First-principles data

Mg on Hf's site next to Si on Hf's site in HfO2 (space group Pca21) was studied in r²SCAN, where its binding energy (positive if they attract) (Mg_Hf(-2) + Si_Hf(0) → Mg_Hf–Si_Hf(-2)) equals 0.35 eV and its binding energy (positive if they attract) (Mg_Hf(-2) + Si_Hf(-1) → Mg_Hf–Si_Hf(-3)) equals 0.17 eV.